Computed values

We ran r²SCAN on CaCu (Cmcm) (with the lattice vectors of CaAu) and found that its mean distance to the nearest neighbour is 2.762 Å and its mean distance from the Cu site to its 9 nearest neighbours is 3.013 Å.

When La2OTe2 (Ibam) is calculated with PBEsol (remark: doubtful: the gap is so narrow that the bands may be crossed or inverted), the calculated smallest direct gap is 0.499 eV.